Calculated properties

DFT (LDA) gives a freestanding sheet of BN (space group P-6m2, #187) (thickness of 4 layers) (remark: doubtful) a VBM depth below vacuum of 6.14 eV.
SCAN gives La2BiO2 (space group I4/mmm, #139) a D(E) averaged from about 0.4 eV below to about 0.4 eV above EF of 0.156 states/eV per atom.
rigid-ion Morse (force field) predicts that ordered Sn0.25Si0.75O2 (space group C2, #5) has a polycrystalline shear modulus in the Voigt-Reuss-Hill approximation of 21.68 GPa and a Young's modulus (Voigt–Reuss–Hill average) of 37.69 GPa.
DFT-PBE predicts that C replacing N (C_N) (site 2 of 6) in Ga4ScAlN6 (space group Cm, #8) (1 of 18 replaced) has a cell spin magnetic moment of 1 Bohr magnetons and a maximum spin magnetic moment on a single atom of 0.416 Bohr magnetons.